Calculated properties

Formula, Case, Method, Remark, Isotropic ¹³C hyperfine coupling a [MHz], Axial ¹³C hyperfine coupling b (A∥ = a + 2b) [MHz]
diamond (C), "O_C-S_C associate, charge +1, spin 1/2, about Cs symmetry, nucleus: C with 3 C at 1.48 to 1.50 Å, with the most spin", r2SCAN on HSE06 geometries, in a test radical the isotropic part was over 25% off the all-electron value, 223, 79.3
h-BN, "C_N-C_N associate, at the measured lattice, charge +1, spin 1/2, about C2v symmetry, nucleus: C with 3 B at 1.51 to 1.54 Å, part of the defect and with the most spin, mean of 2 alike", r2SCAN on HSE06 geometries, in a test radical the isotropic part was over 25% off the all-electron value, 40.5, 25.5